Calculated properties

formula & symmetry & system & theory & remark & result \\
\hline
dissociation of adsorbed SiH$_{3}$Cl into adsorbed SiH$_{3}$ and adsorbed Cl on the Si-terminated (021) surface of C49-TiSi$_{2}$ (indexed with a < c < b) & - & - & rev-vdW-DF2 & further bonds break past the saddle & transition-state Si–Cl bond length for the bond being broken 2.23 Å; ν$_{imag}$ of the transition state (magnitude, slab frozen) 30 cm-1; q$_{ads}$(TS), net Bader charge -0.60 e; zero-point energy correction to the forward activation energy -0.07 eV \\
polar orthorhombic (Pca21) ZrO$_{2}$ with Ba on 3.12% of the cation sites and compensating vacancies on 1.56% of the O sites & - & (001) growth plane, -2% biaxial strain, disorder represented by a single quasi-random Zr$_{31}$BaO$_{63}$ supercell & r2SCAN+rVV10 & - & effective coordination number of Ba 6.9; average bond length of Ba 2.586 Å; effective coordination number of Zr 6.7; average bond length of Zr 2.129 Å; effective coordination number of O 3.3; average bond length of O 2.128 Å \\
clean tungsten (110) surface & - & reaction MoF6 → MoF5* + F* at a full inhibitor layer of aniline (bound by aniline → C6H6N* + ½ H2; 2.0 per nm²), 1.48 nm² supercell & optB88-vdW//r2SCAN+rVV10 & not checked against measurements; other bonds change too & ΔE$_{r}$ for forming the adsorbed products from the non-interacting reactants -4.51 eV \\
Y$_{3}$Ni$_{4}$B$_{4}$C$_{3}$ & I4/mmm & r²SCAN geometry & HSE06 & - & average carrier speed at the Fermi level 5.04 ×10⁵ m/s \\